Crystal, Case, Theory, Result
α-cristobalite SiO2(101) with 4.9 F per nm², "recoil ejection of O from the surface, kick 25° from the outward normal at a random open azimuth to the O atom, which has 2 O-Si bonds to the surface and lies 1.42 Å below the highest atom, 1.63 nm² cell at 0 K, one trajectory after a recoil of 14.03 eV", r2SCAN molecular dynamics, normal kinetic energy of the O atom at 57.24 fs 1.33 eV
bare α-Al2O3(0001), "recoil ejection of O from the surface, kick along the outward normal to the O atom, which has 3 O-Al bonds to the surface and lies 0.14 Å below the highest atom, 1.37 nm² cell at 0 K, one trajectory after a recoil of 14.14 eV", r2SCAN molecular dynamics, normal kinetic energy of the O atom at 4.19 fs 12.89 eV; normal kinetic energy of the O atom at 8.7 fs 10.40 eV; normal kinetic energy of the O atom at 12.9 fs 8.10 eV; normal kinetic energy of the O atom at 18.65 fs 6.07 eV; normal kinetic energy of the O atom at 25.05 fs 4.88 eV; normal kinetic energy of the O atom at 32 fs 3.85 eV
"initially bare TiN(100), then modified (N replaced by O: 5.6 per nm²)", "recoil ejection of O from the surface, kick along the outward normal to the O atom, which has 5 O-Ti bonds to the surface and lies 0.16 Å below the highest atom, 0.71 nm² cell at 0 K, one trajectory after a recoil of 9.549 eV", r2SCAN molecular dynamics, normal kinetic energy of the O atom at 49.33 fs 1.71 eV; normal kinetic energy of the O atom at 59.49 fs 1.53 eV
clean (100) surface of MgO, "recoil ejection of O from the surface, kick 25° from the outward normal at a random open azimuth to the O atom, which has 5 O-Mg bonds to the surface and is outermost, 1.41 nm² cell at 0 K, one trajectory after a recoil of 13.17 eV", r2SCAN molecular dynamics, normal kinetic energy of the O atom at 43.91 fs 2.37 eV; normal kinetic energy of the O atom at 54.09 fs 1.93 eV; normal kinetic energy of the O atom at 64.94 fs 1.67 eV